Simulation summary

## Mo₄Ru₃Ni₃ (P3m1)
optPBE-vdW results
computed E_gap: 0.00 eV